DFT results

alpha-Al2O3 (R-3c), interstitial C, charge +3, spin 1/2, about C1 symmetry, nucleus: Al with 6 O at 1.75 to 2.17 Å, 2.43 Å from the atom with the most spin | r2SCAN on HSE06 geometries (remark: a lower, rearranged state exists; the isotropic part lacks core polarization) | isotropic ²⁷Al HFCC: 17.0 MHz | ²⁷Al anisotropic hyperfine constant b (A∥ = a + 2b): 1.38 MHz